Q: What does r²SCAN give for Ag2GeS3 (Cmc21)?
A: The formation energy is -0.30 eV per atom.
When it is measured, the formation enthalpy is -0.342 eV/atom (298 K, EMF).

Q: What does r2SCAN+D3(BJ)+SOC give for HfZrPd2Ge2 (Pmn21)?
A: The formation energy is -0.93 eV per atom.

Task: estimate the PBEsol result for Sr2Zn2InGa5 (C2).
Answer: formation energy -0.40 eV per atom

Task: estimate the LDA result for MgScAu2 (Fm-3m) (remark: doubtful: it includes the strain energy of another functional's geometry).
Answer: formation energy -0.78 eV per atom

Task: estimate the SevenNet-l3i5 (machine-learned potential) result for FeGa (R-3m).
Answer: formation energy -0.17 eV per atom

Task: estimate the r²SCAN result for MoW7N8 (Imm2).
Answer: formation energy -0.30 eV per atom

Task: estimate the r2SCAN+rVV10 result for Ge2BiSbS2Te3 (Cm) (remark: doubtful: it includes the strain energy of another functional's geometry).
Answer: formation energy -0.13 eV per atom

Q: What does r2SCAN+rVV10 give for Sn2PtS6 (R-3) (remark: doubtful: it includes the strain energy of another functional's geometry)?
A: The formation energy is -0.60 eV per atom.

Task: estimate the HSE06 result for Mg3PdAl3Ge2 (P-62m) (remark: doubtful: it includes the strain energy of another functional's geometry).
Answer: formation energy -0.41 eV per atom

Task: estimate the PET-OMat-S (machine-learned potential) result for BaCuPS4 (I-4).
Answer: formation energy -0.83 eV per atom

Q: What does PBEsol give for Mo3Cr4 (I4/mmm)?
A: The formation energy is 0.09 eV per atom.

Q: What does r2SCAN-L give for a 2D sheet of Mo3S5Te (Cm) (1L) (remark: doubtful: it includes the strain energy of another functional's geometry)?
A: The formation energy is -0.83 eV per atom.

Task: estimate the MACE-MPA-0 (machine-learned potential) result for 1T'-TaTe2 (C2/m) (remark: doubtful: it includes the strain energy of another functional's geometry).
Answer: formation energy -0.40 eV per atom

Q: What does vdW-DF give for Al3In2GaN2As4 (Cm) (remark: doubtful: it includes the strain energy of another functional's geometry)?
A: The formation energy is -0.21 eV per atom.

Q: What does r2SCAN+D3(BJ)+SOC give for MgZrPtPd (F-43m) (remark: doubtful: it includes the strain energy of another functional's geometry)?
A: The formation energy is -0.90 eV per atom.

Task: estimate the HSE06 result for MgGeAsP (I2_12_12_1).
Answer: formation energy -0.37 eV per atom

Q: What does PBEsol give for K2CuSb (Cmcm)?
A: The formation energy is -0.28 eV per atom.

Q: What does BEEF-vdW give for Ba3Ag8 (Immm) (remark: doubtful: it includes the strain energy of another functional's geometry)?
A: The formation energy is -0.25 eV per atom.

Task: estimate the r²SCAN result for Ti4RuFe3 (P4/mmm).
Answer: formation energy -0.38 eV per atom

Q: What does r²SCAN give for KAuBr3 (C2/m)?
A: The formation energy is -1.07 eV per atom.

Q: What does HSE06 give for Pb5Se4Te (I4/mmm)?
A: The formation energy is -0.56 eV per atom.

Q: What does r²SCAN give for LiNbO3-type ZnSnO3 (R3c)?
A: The formation energy is -1.77 eV per atom.

Q: What does r²SCAN give for Y4ScSb5 (I4/m)?
A: The formation energy is -1.35 eV per atom.

Task: estimate the MACE-MPA-0 (machine-learned potential) result for Sr2UAg2S5 (C2/m).
Answer: formation energy -1.31 eV per atom